Calculated properties

rev-vdW-DF2 run on Sb3S3O2 (space group I4/mmm, No. 139), -1.5% biaxial strain parallel to (001) (remark: doubtful: the gap is so narrow that the bands may be crossed or inverted) finished: calculated VBM–CBM gap = 0.02 eV